Calculated properties

Ga$_{2}$CuLaMg (I$\bar{4}$m2) | PBEsol | density of electronic states g(E) within roughly 0.2 eV on either side of the Fermi level: 0.485 states/eV per atom | G$_{Hill}$: 41.65 GPa | VRH-averaged elastic modulus E: 105.2 GPa | single-crystal elastic constant C11: 123.0 GPa | single-crystal elastic constant C12: 45.41 GPa | single-crystal elastic constant C13: 56.15 GPa